Calculated properties

| Crystal | Symmetry | Theory | Density of states within about 0.4 eV of the Fermi level [states/eV per atom] |
|---|---|---|---|
| SrMg7Al5 | No. 8 | DFT-PBEsol | 0.399 |